Simulation summary

r²SCAN gives MnFe2Ni (space group P4/mmm) (at 2.5 GPa) a lowest optical phonon at the zone centre (negative if imaginary) of 184.4 cm⁻¹.
r2SCAN+D3(BJ) gives strontium metavanadate (space group C2/m) a lowest optical phonon at the zone centre (negative if imaginary) of 93.39 cm⁻¹, a mean electronic relative permittivity of 4.662 and a long-wavelength refractive index (mean over directions) of 2.159.
HSE gives AsCu3 (space group Pm-3m) (at 3 GPa) a lowest optical phonon at the zone centre (negative if imaginary) of 126.3 cm⁻¹.
r²SCAN predicts that wurtzite-derived Zn3MoN4 has a lowest optical phonon at the zone centre (negative if imaginary) of 108.4 cm⁻¹, a mean electronic relative permittivity of 7.042 and a long-wavelength refractive index (mean over directions) of 2.654.
GGA-PBEsol gives CsAcF4 (space group P4/mmm) (+2% uniaxial strain along [001]) a lowest optical phonon at the zone centre (negative if imaginary) of 59.04 cm⁻¹, a mean electronic relative permittivity of 2.386, a long-wavelength refractive index (mean over directions) of 1.545 and a birefringence (extraordinary less ordinary index) of -0.007.
LDA predicts that InAlBP3 (space group P3m1) has a lowest optical phonon at the zone centre (negative if imaginary) of 62.39 cm⁻¹.
LDA gives PbAgO2 (space group P4/mmm) a lowest optical phonon at the zone centre (negative if imaginary) of -109.6 cm⁻¹.
r²SCAN predicts that TaNbGe (space group Fmmm) (on the lattice of TaNbSi) has a lowest optical phonon at the zone centre (negative if imaginary) of 98.70 cm⁻¹.
r²SCAN gives Hf3Nb5Ru4 (space group I4/mmm) (-1% uniaxial strain along [001]) a lowest optical phonon at the zone centre (negative if imaginary) of 77.77 cm⁻¹.
SOGGA gives FePt2Zn (space group P4/mmm) a lowest optical phonon at the zone centre (negative if imaginary) of 85.97 cm⁻¹.
GGA-PBEsol gives Mg2CdO3 (space group P-3m1) a lowest optical phonon at the zone centre (negative if imaginary) of 127.0 cm⁻¹, a mean lattice thermal conductivity at 300 K of 9.424 W/(m K), a lattice thermal conductivity across the c axis at 300 K of 10.54 W/(m K) and a mean lattice thermal conductivity at 300 K with a single isotope of each element of 9.697 W/(m K).
PET-OMat-S (machine-learned potential) gives PtSn (space group P63/mmc) (on the lattice of TiSn) a lowest optical phonon at the zone centre (negative if imaginary) of 46.68 cm⁻¹.
PET-MAD-S 1.6 (machine-learned potential) gives KAg2AsCl6 (space group R-3) a lowest optical phonon at the zone centre (negative if imaginary) of 33.04 cm⁻¹.
GGA-PBEsol gives chalcopyrite magnesium silicon arsenide (+5.4% shear strain between [001] and [100]) a lowest optical phonon at the zone centre (negative if imaginary) of 71.21 cm⁻¹.
GGA-PBEsol gives Pd3In2S2 (space group R-3m) a lowest optical phonon at the zone centre (negative if imaginary) of 59.73 cm⁻¹, a resistivity from phonons at 300 K (in the basal plane) of 48.64 μΩ cm, a resistivity from phonons at 300 K (along c) of 64.65 μΩ cm, an electron-phonon coupling constant λ of 0.355 and an electrons' mean free path at 300 K of 7.226 nm.
HSE predicts that CsIrO2 (space group P-3m1) has a lowest optical phonon at the zone centre (negative if imaginary) of 36.89 cm⁻¹.
r²SCAN predicts that Y5ScN6 (space group C2/m) has a lowest optical phonon at the zone centre (negative if imaginary) of 119.1 cm⁻¹, a mean lattice thermal conductivity at 300 K of 8.387 W/(m K) and a mean lattice thermal conductivity at 300 K with a single isotope of each element of 8.388 W/(m K).
GGA-PBEsol predicts that VFeF6 (space group R-3) has a lowest optical phonon at the zone centre (negative if imaginary) of 46.51 cm⁻¹.
PET-OMat-S (machine-learned potential) predicts that BeCu2BrCl3 (space group Cm) (-2.4% biaxial strain in the (010) plane) has a lowest optical phonon at the zone centre (negative if imaginary) of 49.55 cm⁻¹.
GGA-PBEsol gives CsLaTe2 (space group R3m) a lowest optical phonon at the zone centre (negative if imaginary) of 49.35 cm⁻¹, a mean electronic relative permittivity of 6.307, a mean lattice thermal conductivity at 300 K of 1.373 W/(m K), a lattice thermal conductivity across the c axis at 300 K of 1.571 W/(m K), a lattice thermal conductivity along the c axis at 300 K of 0.980 W/(m K) and a mean lattice thermal conductivity at 300 K with a single isotope of each element of 1.377 W/(m K).
PET-OMat-S+D3(BJ) (machine-learned potential) gives CaMg2NSb (space group P4/mmm) a lowest optical phonon at the zone centre (negative if imaginary) of 85.19 cm⁻¹.
BEEF-vdW gives ordered Hg0.25Cd0.75O (space group Pmmm) (+3% uniaxial strain along [010]) a lowest optical phonon at the zone centre (negative if imaginary) of 70.62 cm⁻¹.
r²SCAN predicts that Hf2GeN4 (space group I-42d) (-2.4% uniaxial strain along [001]) has a lowest optical phonon at the zone centre (negative if imaginary) of 82.56 cm⁻¹, a mean electronic relative permittivity of 6.933, a long-wavelength refractive index (mean over directions) of 2.633 and a birefringence (extraordinary less ordinary index) of 0.075.
optPBE-vdW gives Ba2AlNbO6 (space group Fm-3m) a lowest optical phonon at the zone centre (negative if imaginary) of 134.4 cm⁻¹.